Calculated properties

formula  symmetry  system  theory  remark  result
Sc3CoIn2  P4/mmm  neutral In-on-Co antisite, 24-atom cell  r²SCAN  -  mean density of states in a window of roughly ±0.4 eV centred on E_F 0.491 states/eV per atom; near-E_F spin polarization -0.86 %; total spin magnetic moment of the cell 1.63 μ_B; largest single-site spin moment (m_max) 1.706 μ_B
Mg4Y5Ag  P4/mmm  neutral Mg vacancy (8-fold site), 40-atom cell  HSE12  -  mean density of states in a window of roughly ±0.4 eV centred on E_F 0.722 states/eV per atom
Cr2Rh5V  I4/mmm  -  r²SCAN  doubtful  mean density of states in a window of roughly ±0.4 eV centred on E_F 0.950 states/eV per atom; near-E_F spin polarization 3.22 %; largest single-site spin moment (m_max) 2.470 μ_B
NbSSe7W3  Pm  neutral vacancy on the W sublattice (site 3 of 3), 24-atom simulation cell  rev-vdW-DF2  -  mean density of states in a window of roughly ±0.4 eV centred on E_F 0.444 states/eV per atom
NbPd5Zn  P4/mmm  neutral vacancy on the Zn sublattice, 28-atom simulation cell  r²SCAN  -  mean density of states in a window of roughly ±0.4 eV centred on E_F 0.414 states/eV per atom
BGaPSb  Cm  Se substitutional on P (next to 1 B), 1/6 substitution  r²SCAN  -  mean density of states in a window of roughly ±0.4 eV centred on E_F 0.169 states/eV per atom
S3Se3Sn4Te2  Pm  -  r²SCAN  -  mean density of states in a window of roughly ±0.4 eV centred on E_F 0.189 states/eV per atom
Mo2PtRh  P4/mmm  neutral antisite Pt on the Mo sublattice, 32-atom simulation cell  r2SCAN+rVV10+SOC  -  mean density of states in a window of roughly ±0.4 eV centred on E_F 0.724 states/eV per atom